{"formula": "InAlP2 (P-4m2) with O on 3.12% of the P sites (6.8×10²⁰ cm⁻³)", "case": "ordered alloy, periodic array of neutral dopants, at the undoped r2SCAN lattice, no spin-orbit coupling", "xc": "r2SCAN", "remark": "not checked against measurements", "Ec(0.21 of Γ→Z) − E_CBM in the undoped host [eV]": 0.134, "change upon doping in the energy offset from the CBM of the conduction valley at fractional position 0.21 on the path from Γ to Z [eV]": -0.020, "energy of the R conduction valley above the CBM, undoped host [eV]": 0.267, "variation with doping of Ec,R − E_CBM [eV]": 0.037}